First-principles data

PBEsol + Landauer transport predicts that B solute at the bcc W Σ3 (110) twist boundary (interstitial, 2.35 solute atoms per nm²) (remark: the same calculation in r2SCAN missed its lab check on pure metals' clean boundaries; the functionals differ widely on the added resistance; may not be converged) has a change in specific resistance relative to the clean grain boundary of -0.090 fΩ m², a specific resistance of 1.26 fΩ m², a 1 − T̄ (T̄ = mean electron transmission probability) of 52.8 % and a conductance per area from the Landauer formula of 0.4184 ×10¹⁵ S/m².